Calculated properties

At the rVV10 level, In3Te4 (space group R-3m) (+1.5% uniaxial strain along [0001]) shows an average DOS within approximately ±0.2 eV of the Fermi level of 0.254 states/eV per atom, a strain-induced change in total energy of 0.692 meV atom⁻¹ and a uniaxial stress (+ tensile, − compressive) of 0.453 GPa.
According to MS2, TaMo$_2$CN$_2$ (space group P3m1, #156) has an average DOS within approximately ±0.2 eV of the Fermi level of 0.336 states/eV per atom.
At the rVV10 level, zirconium selenide (Zr$_3$Se$_2$) (space group I4/mmm, #139) (pressurized to 1.5 GPa) shows an average DOS within approximately ±0.2 eV of the Fermi level of 0.425 states/eV per atom.
According to hybrid DFT (HSE06), TiSiGe (space group Amm2) (+0.75% biaxial strain in the (010) plane) has an average DOS within approximately ±0.2 eV of the Fermi level of 0.173 states/eV per atom.
At the TM level, Pb$_3$Ge$_2$Sn (space group I$\bar{4}$m2, #119) ((001) biaxial strain, ε = -2.25%) shows an average DOS within approximately ±0.2 eV of the Fermi level of 0.274 states/eV per atom.
According to r²SCAN+SOC, intermetallic YVNi$_4$ (space group F$\bar{4}$3m, #216) (remark: not the ground state) has an average DOS within approximately ±0.2 eV of the Fermi level of 0.966 states/eV per atom, a maximum local spin moment of 2.369 μ_B and a max. abs. orbital moment on a single atom of 0.017 μ_B.
At the DFT (LDA) level, magnesium germanide (Mg$_2$Ge$_3$) (space group C2/m, #12) (remark: doubtful) shows an average DOS within approximately ±0.2 eV of the Fermi level of 0.351 states/eV per atom.
At the DFT (r2SCAN) level, Rh3Ni (space group R-3m) shows an average DOS within approximately ±0.2 eV of the Fermi level of 1.286 states/eV per atom, an average v$_F$ of 4.270 10⁵ m/s, a spin polarisation of the electronic states near the Fermi level of -12.94 % and a maximum local spin moment of 0.792 μ_B.
According to DFT (r2SCAN), zirconium monosilicide (space group Cmmm, #65) has an average DOS within approximately ±0.2 eV of the Fermi level of 0.404 states/eV per atom and an average v$_F$ of 4.788 10⁵ m/s.
According to BEEF-vdW, NaAc2FeS6 (space group Fm-3m) has an average DOS within approximately ±0.2 eV of the Fermi level of 0.662 states/eV per atom, a spin polarisation of the electronic states near the Fermi level of -60.76 % and a maximum local spin moment of 2.124 μ_B.
According to AM05, Pd5Cu4 (space group I4/mmm) has an average DOS within approximately ±0.2 eV of the Fermi level of 0.808 states/eV per atom.
At the DFT (PBEsol) level, intermetallic ScPt$_6$Ag (space group P4/mmm, #123) shows an average DOS within approximately ±0.2 eV of the Fermi level of 0.924 states/eV per atom.
At the WC level, SnTi$_3$C$_2$Se$_2$ (space group P3m1, #156) shows an average DOS within approximately ±0.2 eV of the Fermi level of 0.395 states/eV per atom.
According to DFT (r2SCAN), NbZn2Tl (space group P4/mmm) has an average DOS within approximately ±0.2 eV of the Fermi level of 0.224 states/eV per atom, an average v$_F$ of 7.153 10⁵ m/s, a polycrystalline shear modulus in the Voigt-Reuss-Hill approximation of 66.29 GPa, a Hill-averaged Young's modulus of 168.3 GPa, an elastic constant C$_{11}$ of 207.2 GPa and an elastic constant C$_{12}$ of 97.09 GPa.
At the DFT (PBEsol) level, ordered Hf$_{0.5}$Zr$_{0.5}$ (space group P$\bar{6}$m2, #187) ((0001) biaxial strain, ε = +1%) shows an average DOS within approximately ±0.2 eV of the Fermi level of 0.963 states/eV per atom, an average v$_F$ of 3.018 10⁵ m/s, a strain-induced change in total energy of 2.441 meV atom⁻¹ and a mean in-plane stress (negative in compression) of 1.752 GPa.
According to rSCAN, BaCa2Ag2Ga2 (space group R-3m) has an average DOS within approximately ±0.2 eV of the Fermi level of 0.754 states/eV per atom.
According to DFT (r2SCAN), FeCu7 (space group Fm-3m) (remark: not the ground state) has an average DOS within approximately ±0.2 eV of the Fermi level of 0.827 states/eV per atom, a spin polarisation of the electronic states near the Fermi level of -64.41 % and a maximum local spin moment of 2.986 μ_B.
At the DFT (PBEsol) level, scandium tantalum cobalt silicide (ScTaCoSi$_2$) (space group C2/m, #12) ((010) biaxial strain, ε$_∥$ = +2%, ε$_⊥$ = 0) shows an average DOS within approximately ±0.2 eV of the Fermi level of 0.711 states/eV per atom, a strain-induced change in total energy of 14.14 meV atom⁻¹ and a mean in-plane stress (negative in compression) of 7.526 GPa.
According to DFT (LDA), intermetallic Y$_3$CuAg$_2$Sn$_3$ (space group P$\bar{6}$2m, #189) has an average DOS within approximately ±0.2 eV of the Fermi level of 0.634 states/eV per atom.
At the hybrid DFT (HSE06) level, intermetallic WCu$_2$Al (space group P4/mmm, #123) shows an average DOS within approximately ±0.2 eV of the Fermi level of 0.190 states/eV per atom, an average v$_F$ of 8.659 10⁵ m/s, a polycrystalline shear modulus in the Voigt-Reuss-Hill approximation of 92.42 GPa, a Hill-averaged Young's modulus of 237.3 GPa, an elastic constant C$_{11}$ of 315.9 GPa and an elastic constant C$_{12}$ of 119.5 GPa.
At the MS-PBEl level, intermetallic Zr$_5$Zn (space group P4/mmm, #123) shows an average DOS within approximately ±0.2 eV of the Fermi level of 1.263 states/eV per atom.
At the LDA (VWN) level, rhenium cobalt germanide (ReCoGe) (space group P$\bar{6}$2m, #189) shows an average DOS within approximately ±0.2 eV of the Fermi level of 1.077 states/eV per atom and a maximum local spin moment of 0.000 μ_B.
At the DFT (r2SCAN) level, barium mercury germanide (BaHgGe) (space group P6$_3$/mmc, #194) (in the unit cell of BaHgSn) (remark: doubtful) shows an average DOS within approximately ±0.2 eV of the Fermi level of 0.065 states/eV per atom.
At the SCAN level, mercury tin selenide (HgSn$_4$Se$_5$) (space group R$\bar{3}$m, #166) shows an average DOS within approximately ±0.2 eV of the Fermi level of 0.110 states/eV per atom.